Calculated properties

Task: estimate the r²SCAN+rVV10 result for C₁₀H₈Dy₂N₄O₁₄S (C2/c) (remark: 4f levels left out).
Answer: layer exfoliation energy 46.3 meV/Å^2, layer exfoliation energy (ΔE_exf) 50 meV/atom, exfoliation energy without layer relaxation 56.6 meV/Å^2 and ionisation energy I of the free-standing layer 6.21 eV

Q: What does r²SCAN+rVV10 give for MnPSe₃ (C2/m)?
A: The layer exfoliation energy is 16.4 meV/Å^2, the layer exfoliation energy (ΔE_exf) is 57 meV/atom, the exfoliation energy from a more stable stacking is 16.7 meV/Å^2 and the ionisation energy I of the free-standing layer is 5.78 eV.

Task: estimate the r²SCAN+rVV10 result for Ca₈SnN₂ (Immm).
Answer: layer exfoliation energy 79.8 meV/Å^2, layer exfoliation energy (ΔE_exf) 376 meV/atom, N(EF) of the monolayer 0.83 per eV per atom, work function of the layer 3.11 eV and monolayer thickness between outermost atomic centers 3.33 Å

Task: estimate the r²SCAN+rVV10 result for ZnSb2Te (R3m).
Answer: layer exfoliation energy 28.9 meV/Å^2, layer exfoliation energy (ΔE_exf) 112 meV/atom, work function difference ΔΦ between the two faces of the monolayer 1.53 eV and monolayer thickness between outermost atomic centers 5.09 Å

Task: estimate the r²SCAN+rVV10 result for Pt₂TeSe₃ (C2/m).
Answer: layer exfoliation energy 18.6 meV/Å^2, layer exfoliation energy (ΔE_exf) 76 meV/atom and exfoliation energy from a more stable stacking 21.4 meV/Å^2

Task: estimate the r²SCAN+U+rVV10 result for YCrF₆ (C2/m).
Answer: layer exfoliation energy 24.7 meV/Å^2, layer exfoliation energy (ΔE_exf) 80 meV/atom, exfoliation energy without layer relaxation 30.2 meV/Å^2 and ionisation energy I of the free-standing layer 7.94 eV

Q: What does r²SCAN+rVV10 give for Al₂Se₅ (C2/m)?
A: The layer exfoliation energy is 16.2 meV/Å^2, the layer exfoliation energy (ΔE_exf) is 64 meV/atom, the exfoliation energy from a more stable stacking is 16.4 meV/Å^2 and the ionisation energy I of the free-standing layer is 5.71 eV.

Task: estimate the r²SCAN+rVV10 result for HfTeS (Aem2).
Answer: layer exfoliation energy 16.3 meV/Å^2, layer exfoliation energy (ΔE_exf) 68 meV/atom and exfoliation energy from a more stable stacking 17.6 meV/Å^2

Q: What does r²SCAN+rVV10 give for RhSbSe4 (C2/m)?
A: The layer exfoliation energy is 20.4 meV/Å^2, the layer exfoliation energy (ΔE_exf) is 82 meV/atom and the ionisation energy I of the free-standing layer is 5.85 eV.

Task: estimate the r²SCAN+rVV10 result for PdPoBr₂ (P2₁/m).
Answer: layer exfoliation energy 19.6 meV/Å^2, layer exfoliation energy (ΔE_exf) 67 meV/atom and ionisation energy I of the free-standing layer 6.78 eV

Task: estimate the r²SCAN+U+rVV10 result for NaMnCl₄ (C2/c).
Answer: layer exfoliation energy 11.3 meV/Å^2, layer exfoliation energy (ΔE_exf) 47 meV/atom, ionisation energy I of the free-standing layer 8.16 eV, monolayer electron affinity 6.50 eV and monolayer thickness between outermost atomic centers 2.79 Å

Task: estimate the r²SCAN+rVV10 result for Ni₅AsSe₂ (I4/mmm).
Answer: layer exfoliation energy 31.9 meV/Å^2, layer exfoliation energy (ΔE_exf) 52 meV/atom, N(EF) of the monolayer 0.79 per eV per atom, work function of the layer 4.71 eV and net magnetic moment of the monolayer 0.85 μB per formula unit